DFT results

Q: What does DFT (PBEsol) give for B4 MgS?
A: The hole eff. mass (directional harmonic avg.) is 0.678 m_0, the GH is 17.75 GPa, the Young's modulus (Voigt–Reuss–Hill average) is 48.33 GPa, the elastic tensor component C11 is 85.09 GPa, the elastic tensor component C12 is 50.52 GPa and the elastic tensor component C13 is 44.25 GPa.